First-principles data

K$_{2}$Cd$_{2}$STe$_{2}$ [C2/m, no. 12], Te$_{\mathrm{i}}$ (q = 0) defect, vs. pure elements, 28 atoms/cell by SevenNet-0 (machine-learned potential) → E$_{form}$ 0.57 eV
Sn4SiGe3 [Pm], neutral Sn vacancy (site 8 of 8), 32-atom cell, from the pure elements by SCAN (remark: doubtful: it includes the strain energy of another functional's geometry) → E$_{form}$ 0.74 eV
TiPd$_{5}$Si [P4/mmm, no. 123], Pd$_{\mathrm{Si}}$ (q = 0) defect, vs. pure elements, 28 atoms/cell by r2SCAN meta-GGA → E$_{form}$ 2.95 eV
InNiGe [F$\bar{4}$3m, no. 216], Ge$_{\mathrm{In}}$ (q = 0) defect, vs. pure elements, 24 atoms/cell by GGA-PBEsol → E$_{form}$ -0.22 eV